- monoclinic HfO2 in P21/c, Lu on Hf's site next to Lu on Hf's site, net spin 1 μB at charge +1 and 0 μB at charge 0: HSE (remark: such energies were too low in their lab check) vertical emission energy if radiative (electron capture at charge +1) 3.96 eV
- the gas-phase abstraction Pt(MeCp)(CH3)3 + F → Pt(cyclo[C(CH2)CHCHCHCH])(CH3)3 + HF: PBE0-D3(BJ)//ωB97X-D3(BJ) (remark: the same calculation in ωB97M-V missed its lab check on transition metals' reaction enthalpies) reaction enthalpy at 298 K -179.0 kJ/mol
- SiTi in Pnma, Cd-on-Ti substitution, chemical potentials bounded by the elemental phases or spontaneous vacancy formation, competing compounds not considered: PBEsol on r²SCAN geometries (remark: not checked against measurements) solution energy (Ti-rich, Cd from bulk Cd) 3.80 eV, solution energy (Si-rich, Cd from bulk Cd) 2.09 eV
- amorphous ternary oxide containing indium and gallium in a mole ratio of 1 to 1, In atom (bonded to 6 O; to 5 O without the defect; 3.59 Å from the defect) at an O vacancy (charge +2; the missing O was bonded to 1 In and 2 Ga; nearest metals Ga at 1.9 Å, Ga at 2.1 Å, In at 2.4 Å, In at 3.4 Å and In at 3.6 Å): r²SCAN (remark: not checked against measurements; a learned potential made the glass; without the cell's charged background, about 0.2 eV higher per unit of positive charge; with the core hole its sign may differ) initial-state In 1s binding-energy shift (relative to its element's mean in the defect-free film) 0.30 eV, initial-state In 1s binding-energy shift (relative to the same atom without the defect) 0.62 eV